First-principles data

Calculations on NaSrI3 (P3m1) (no spin) with r2SCAN+rVV10 yield a crystal density of 3.90 g/cm³ and a cohesive energy per atom of 3.15 eV/atom.
Calculations on H2MnRh (R-3m) with r²SCAN yield a crystal density of 7.88 g/cm³, a formation energy ΔE_cp relative to the most competing phases of 73 meV/atom, a cohesive energy per atom of 3.47 eV/atom and a density of states at the Fermi level of 0.26 per eV per atom.
With GGA-PBE, we obtain for Ca3Ag (Pnma) a crystal density of 2.76 g/cm³, a formation energy ΔE_cp relative to the most competing phases of -6 meV/atom, a cohesive energy per atom of 2.27 eV/atom and a density of states at the Fermi level of 0.98 per eV per atom.
Calculations on F6LiNaPb2 (P3) with r2SCAN+rVV10 yield a crystal density of 6.55 g/cm³, a formation energy ΔE_cp relative to the most competing phases of 80 meV/atom and a cohesive energy per atom of 4.14 eV/atom.
Calculations on AlB4NO6 (P6_3mc) with r²SCAN yield a crystal density of 3.31 g/cm³, a formation energy ΔE_cp relative to the most competing phases of -48 meV/atom and a cohesive energy per atom of 6.76 eV/atom.
With r2SCAN+U, we obtain for CuNiF6 (R-3) a crystal density of 4.37 g/cm³ and a formation energy ΔE_cp relative to the most competing phases of 21 meV/atom.
With r²SCAN, we obtain for rhodium vanadate (P2_1) a crystal density of 5.96 g/cm³ and a cohesive energy per atom of 5.43 eV/atom.
Calculations on Cs2Se3Th (Cmcm) with r2SCAN+rVV10 yield a crystal density of 4.82 g/cm³ and a cohesive energy per atom of 4.40 eV/atom.
Calculations on NbRe2 (I4/mmm) with r²SCAN yield a crystal density of 16.33 g/cm³, a cohesive energy per atom of 7.25 eV/atom and a density of states at the Fermi level of 0.67 per eV per atom.
With GGA-PBE, we obtain for CuKTe2Zn (I-4m2) a crystal density of 5.01 g/cm³, a formation energy ΔE_cp relative to the most competing phases of 36 meV/atom and a cohesive energy per atom of 2.59 eV/atom. Experimentally, CuKTe2Zn (tetragonal, I4/mmm) has a density of 5.172 g/cm³ (X-ray density).
With r2SCAN+rVV10, we obtain for RbSb (P2_12_12_1) a crystal density of 4.11 g/cm³, a formation energy ΔE_cp relative to the most competing phases of -41 meV/atom and a cohesive energy per atom of 2.38 eV/atom. Experiment gives it a density of 4.08 g/cm³ (X-ray).
With r²SCAN, we obtain for dimanganese boride (Pnma) a crystal density of 7.02 g/cm³, a formation energy ΔE_cp relative to the most competing phases of 107 meV/atom, a cohesive energy per atom of 4.42 eV/atom and a density of states at the Fermi level of 0.22 per eV per atom. In the lab, Mn2B (tetragonal, I4/mcm) shows a density of 7.2 g/cm³ (298 K).
With r²SCAN, we obtain for BaGe2P2 (P4_2mc) a crystal density of 4.57 g/cm³, a formation energy ΔE_cp relative to the most competing phases of -21 meV/atom and a cohesive energy per atom of 3.94 eV/atom. Experimentally, it has a density of 4.6 g/cm³ (single crystal, measured density).
With r²SCAN, we obtain for As4BaBe4Sr (Cmmm) a crystal density of 4.85 g/cm³, a formation energy ΔE_cp relative to the most competing phases of 4 meV/atom and a cohesive energy per atom of 3.81 eV/atom.
With r2SCAN+rVV10, we obtain for copper diselenite (C2/c) a crystal density of 4.62 g/cm³, a formation energy ΔE_cp relative to the most competing phases of -12 meV/atom and a cohesive energy per atom of 3.79 eV/atom.
Calculations on NbSiV (P-62m) with r²SCAN yield a crystal density of 6.40 g/cm³, a formation energy ΔE_cp relative to the most competing phases of 50 meV/atom, a cohesive energy per atom of 5.92 eV/atom and a density of states at the Fermi level of 0.24 per eV per atom.
With GGA-PBE, we obtain for GeLi3NaO4 (Ama2) a crystal density of 3.08 g/cm³, a formation energy ΔE_cp relative to the most competing phases of 25 meV/atom and a cohesive energy per atom of 4.35 eV/atom.
With r²SCAN, we obtain for Zr4SnB2Te (P-6m2) a crystal density of 6.76 g/cm³, a formation energy ΔE_cp relative to the most competing phases of 94 meV/atom, a cohesive energy per atom of 5.87 eV/atom and a density of states at the Fermi level of 0.39 per eV per atom.
With r²SCAN, we obtain for Ba2Bi4O9 (Cm) a crystal density of 7.87 g/cm³, a formation energy ΔE_cp relative to the most competing phases of 102 meV/atom, a cohesive energy per atom of 4.22 eV/atom and a density of states at the Fermi level of 0.12 per eV per atom.
With r2SCAN+rVV10, we obtain for Ba3SbI3 (I4132) a crystal density of 4.44 g/cm³ and a cohesive energy per atom of 3.81 eV/atom.
With r2SCAN+rVV10, we obtain for NS4V (P-1) a crystal density of 2.53 g/cm³, a formation energy ΔE_cp relative to the most competing phases of 23 meV/atom and a cohesive energy per atom of 4.21 eV/atom.
With r2SCAN+rVV10, we obtain for Eu3I8Sn (P1) a crystal density of 5.51 g/cm³, a formation energy ΔE_cp relative to the most competing phases of 21 meV/atom and a cohesive energy per atom of 3.36 eV/atom.
Calculations on F7TlY2 (C2/m) with GGA-PBE yield a crystal density of 5.93 g/cm³, a formation energy ΔE_cp relative to the most competing phases of 45 meV/atom and a cohesive energy per atom of 5.47 eV/atom.
Calculations on Cl3I4P (P-1) with r2SCAN+D4 yield a crystal density of 3.35 g/cm³.